Simulation summary

At the PBEsol level, Mo (space group R-3m) shows a bulk resistivity × MFP, basal plane of 4.529 10⁻¹⁶ Ω m² and a ρλ figure of merit for c-axis transport of 6.623 10⁻¹⁶ Ω m². According to PBEsol, CuPd$_2$ (space group I4/mmm) has a bulk resistivity × MFP, basal plane of 6.505 10⁻¹⁶ Ω m² and a ρλ figure of merit for c-axis transport of 9.484 10⁻¹⁶ Ω m². At the PBEsol level, rocksalt zirconium nitride (-2.4% uniaxial strain along [001]) shows a bulk resistivity × MFP, basal plane of 6.608 10⁻¹⁶ Ω m², a ρλ figure of merit for c-axis transport of 6.379 10⁻¹⁶ Ω m², an E$_{strain}$ of 13.23 meV/atom and a σ (uniaxial, tension positive) of -15.40 GPa. At the PBEsol level, CuNi (space group P$\bar{6}$m2) shows a bulk resistivity × MFP, basal plane of 5.717 10⁻¹⁶ Ω m² and a ρλ figure of merit for c-axis transport of 10.35 10⁻¹⁶ Ω m². According to PBEsol, AuCuCoSn (space group P3m1) (at 5 GPa) has a bulk resistivity × MFP, basal plane of 11.21 10⁻¹⁶ Ω m² and a ρλ figure of merit for c-axis transport of 15.18 10⁻¹⁶ Ω m². According to PBEsol, TaAu2 (space group I4/mmm) (on the lattice of HfAu2) has a bulk resistivity × MFP, basal plane of 10.54 10⁻¹⁶ Ω m² and a ρλ figure of merit for c-axis transport of 11.60 10⁻¹⁶ Ω m². According to PBEsol, Ba2ZnCd (space group P4/mmm) has a bulk resistivity × MFP, basal plane of 14.73 10⁻¹⁶ Ω m², a ρλ figure of merit for c-axis transport of 14.21 10⁻¹⁶ Ω m², a VRH Poisson's ratio of 0.220, a polycrystalline longitudinal elastic wave velocity v$_l$ of 2.898 km/s, an aggregate shear-wave velocity V$_S$ of 1.736 km/s and a Debye temperature from elastic constants of 176.7 K. According to r²SCAN, PdRh$_2$Zr (space group P4/mmm) (on the lattice of TiRh2Pd) has a bulk resistivity × MFP, basal plane of 7.340 10⁻¹⁶ Ω m² and a ρλ figure of merit for c-axis transport of 8.151 10⁻¹⁶ Ω m². At the r²SCAN+D3(BJ)-ATM level, La$_2$C (space group P$\bar{3}$m1) (on the lattice of Y2C) shows a bulk resistivity × MFP, basal plane of 51.92 10⁻¹⁶ Ω m² and a ρλ figure of merit for c-axis transport of 41.38 10⁻¹⁶ Ω m². At the PBEsol level, CoTi$_4$P (space group I422) shows a bulk resistivity × MFP, basal plane of 13.20 10⁻¹⁶ Ω m², a ρλ figure of merit for c-axis transport of 13.41 10⁻¹⁶ Ω m², a VRH Poisson's ratio of 0.361, a polycrystalline longitudinal elastic wave velocity v$_l$ of 6.383 km/s, an aggregate shear-wave velocity V$_S$ of 2.974 km/s and a Debye temperature from elastic constants of 412.1 K. According to r²SCAN, Ca3Al (space group P-6m2) has a bulk resistivity × MFP, basal plane of 13.53 10⁻¹⁶ Ω m² and a ρλ figure of merit for c-axis transport of 22.32 10⁻¹⁶ Ω m². At the PBEsol level, InV$_2$ (space group I4/mmm) shows a bulk resistivity × MFP, basal plane of 8.823 10⁻¹⁶ Ω m², a VRH Poisson's ratio of 0.243, a polycrystalline longitudinal elastic wave velocity v$_l$ of 5.895 km/s, an aggregate shear-wave velocity V$_S$ of 3.436 km/s and a Debye temperature from elastic constants of 454.7 K.